First-principles data

| Formula | Symmetry | System | Functional | Remark | n_defect for a 10% reduction in κL at 300 K [cm^-3] | n_defect for a 50% reduction in κL at 300 K [cm^-3] |
|---|---|---|---|---|---|---|
| α-aluminum(III) oxide | #167 | Zn(Al), q = -1, w/o free-carrier scattering, directional avg. | PBEsol (partly with r²SCAN force constants) + T-matrix and Boltzmann transport | the same calculation in r2SCAN missed its lab check on dopants that give free carriers; the defect's scattering is probably a little low | 3.8e+19 | 7.8e+20 |
| c-boron nitride | - | S(N), q = +1, without phonon-carrier scattering | PBEsol (partly with r²SCAN force constants) + T-matrix and Boltzmann transport | the same calculation in r2SCAN missed its lab check on dopants that give free carriers; the defect's scattering is probably a little low | 1.1e+19 | 2.1e+20 |
| diamond (carbon) | - | Sc(C), q = +1, without phonon-carrier scattering | PBEsol (partly with r²SCAN force constants) + T-matrix and Boltzmann transport | the same calculation in r2SCAN missed its lab check on dopants that give free carriers; rough, as its electronic state depends on the k-points; rough, as it relaxed to another structure than r2SCAN's; that move may be an artifact of one k-point; rough, as its distortion may be an artifact of one k-point | 1.1e+18 | 1.5e+19 |
| indium monophosphide (InP) | - | Se(P), q = +1, without phonon-carrier scattering | PBEsol (partly with r²SCAN force constants) + T-matrix and Boltzmann transport | the same calculation in r2SCAN missed its lab check on dopants that give free carriers; the defect's scattering is probably a little low | 7.3e+18 | 1.6e+20 |
| 3C-carborundum | #216 | Pt(C), neutral charge state | r²SCAN + T-matrix and Boltzmann transport | this method missed its lab check | 1.7e+18 | 3.1e+19 |
| wurtzite GaN | P63mc | Co on Ga's site, charge -1, 3 unpaired electrons, no free-carrier scattering, averaged over directions | HSE06 (partly with r²SCAN force constants) + T-matrix and Boltzmann transport | the same calculation in r2SCAN missed its lab check on dopants that give free carriers; the defect's scattering is probably a little low; leaves out scattering by the defect's spin or reorientation | 5e+19 | 7.2e+20 |
| zinc monoxide (ZnO) | - | vacancy on O's site, q = +2, w/o free-carrier scattering, directional avg. | r²SCAN + T-matrix and Boltzmann transport | this method missed its lab check on dopants that give free carriers; the defect's scattering is probably a little low; a lower structure may have been missed; this charge state may not be the stable one | 8.3e+18 | 1.5e+20 |
| aluminium nitride (AlN) | - | Fe(i), charge q = 0, 2S = 2, direction-averaged | HSE06 (partly with r²SCAN force constants) + T-matrix and Boltzmann transport | the same calculation in r2SCAN missed its lab check; leaves out scattering by the defect's spin or reorientation | 4.1e+18 | 6.4e+19 |